Calculated properties

Q: What does DFT-r2SCAN give for SmRuGe [Pnma, No. 62]?
A: The reflectance (450 nm) is 48 %, the reflectance (550 nm) is 43 %, the reflectance (633 nm) is 49 % and the reflectance (650 nm) is 51 %.